Computed values

With PBE+SOC, we obtain for trigonal TiHfBa2Se6 (P-3m1, trigonal) a calculated bandgap energy of 0.0 eV. Calculations on Ga2AlAs2Sb (I-4m2) with PBEsol yield a V/N of 25 Å³/atom. With PBEsol, we obtain for LaBiAl2O6 (P4/nbm) (remark: doubtful: it includes the strain energy of another functional's geometry) an E_form of -2.8 eV atom⁻¹. Calculations on Zn2AsBr (R3m) with PBE+D3(BJ) yield an E_form of -0.4 eV atom⁻¹.